Computed values

| formula | space group | method | result |
|---|---|---|---|
| VMoNi6 | Pmm2 | r²SCAN | mean Bader charge on vanadium atoms 1.18 e; mean Bader charge on molybdenum atoms 0.78 e; mean Bader charge on nickel atoms -0.33 e |
| Ti3N | R-3c | r²SCAN | mean Bader charge on titanium atoms 0.68 e; mean Bader charge on nitrogen atoms -2.05 e |
| La3FeGa3Ge2 | P-62m | r²SCAN | mean Bader charge on lanthanum atoms 1.37 e; mean Bader charge on iron atoms -0.36 e; mean Bader charge on gallium atoms -0.36 e; mean Bader charge on germanium atoms -1.33 e |
| Cu2RhTeO6 | P-1 | r2SCAN+U | mean Bader charge on copper atoms 0.98 e; mean Bader charge on rhodium atoms 1.41 e; mean Bader charge on tellurium atoms 3.20 e; mean Bader charge on oxygen atoms -1.10 e |
| Ti3NbMn8 | P3m1 | r²SCAN | mean Bader charge on titanium atoms 1.21 e; mean Bader charge on niobium atoms 0.51 e; mean Bader charge on manganese atoms -0.52 e |
| cesium beryllium phosphate | Pnma | r²SCAN | mean Bader charge on cesium atoms 0.90 e; mean Bader charge on beryllium atoms 1.78 e; mean Bader charge on phosphorus atoms 3.91 e; mean Bader charge on oxygen atoms -1.65 e |
| Cu2NiGeO4 | P2/m | r2SCAN+U | mean Bader charge on copper atoms 0.59 e; mean Bader charge on nickel atoms 1.32 e; mean Bader charge on germanium atoms 2.49 e; mean Bader charge on oxygen atoms -1.25 e |
| NaCrAsO | Pmma | r²SCAN | mean Bader charge on sodium atoms 0.84 e; mean Bader charge on chromium atoms 1.36 e; mean Bader charge on arsenic atoms -0.99 e; mean Bader charge on oxygen atoms -1.22 e |